Simulation summary

With r2SCAN, we obtain for Zn-doped SiGe (F-43m, 7.3×10²⁰ cm⁻³, 3.12% of Si sites substituted) (ordered alloy, periodically repeated neutral dopants, lattice constants fixed at the undoped r2SCAN values) (remark: the same calculation in HSE06 missed its lab check) a change in conductivity effective mass on including SOC (pristine host, rigid-band model, same hole density) of 5 %.
Calculations on W-doped Zn2SnO4 (P4122) with 6.25% of the Sn sites substituted (7.7×10²⁰ cm⁻³) (periodically doped with neutral impurities, r2SCAN cell parameters from before doping) with r2SCAN (remark: the same calculation in HSE06 missed its lab check; dopant states pin the Fermi level, so the carrier count is an estimate) yield a spin–orbit coupling (SOC) correction to the optical mass for rigid-band filling of the pure host to the same electron density of 0.0 %.
With r²SCAN on r²SCAN+rVV10 geometries, we obtain for MoTe2 (2H polytype, P63/mmc) containing 2.6×10²⁰ V atoms per cm³ on 2% of its Mo lattice sites (bulk layered phase, periodic dopants (q = 0), cell fixed to the undoped r2SCAN+rVV10 lattice) (remark: the same calculation in HSE06 missed its lab check) a change in conductivity effective mass on including SOC (pristine host, rigid-band model, same hole density) of -10 %.
Calculations on β-Ga2O3 (C2/m) with Re on 8.33% of the Ga sites (3.2×10²¹ cm⁻³) (periodic array of neutral dopants, site beside 6 O, at the undoped r2SCAN lattice) with r2SCAN (remark: the same calculation in HSE06 missed its lab check; dopant states pin the Fermi level, so the carrier count is an estimate) yield a spin–orbit coupling (SOC) correction to the optical mass for rigid-band filling of the pure host to the same electron density of 0.0 %.